First-principles data

slab model of the monoclinic HfO2 (001) surface (P21/c, free-standing, 6 cation layers), 2×1 cell, bare, doped with 1 Si for Hf per 53 Å² cell, dopants in the second cation layer; LDA on r2SCAN+rVV10 geometries (remark: the same calculation in r2SCAN+rVV10 missed its lab check); energy change on moving Si from the middle of the film to this site (negative if favorable) -0.449 eV per Si
a free-standing (-111) film of 6 cation layers cut from monoclinic (P21/c) Hf0.5Zr0.5O2, Hf and Zr in alternate planes, bare, doped with 1 Si for Hf per 44 Å² cell, dopants in the outermost cation layer; r2SCAN+rVV10 (remark: this method missed its lab check); energy change on moving Si from the middle of the film to this site (negative if favorable) -1.154 eV per Si
polar o-phase (Pca21) ZrO2 (100) film with 6 layers of metal ions and vacuum on both sides, polar axis c, 1×2 cell, bare, doped with 1 Si for Zr per 51 Å² cell, dopants in the outermost cation layer; r2SCAN+rVV10 (remark: this method missed its lab check; includes the doped film's leaving its phase with the dopants in the middle); energy change on moving Si from the middle of the film to this site (negative if favorable) -0.177 eV per Si